formula; space group; functional; result
Sr₃PbTe₄; No. 123; r2SCAN+rVV10; calculated VBM–CBM gap 1.66 eV
Sc₃Zr₃NiTe₂; No. 189; r2SCAN meta-GGA; enthalpy of formation -0.71 eV atom⁻¹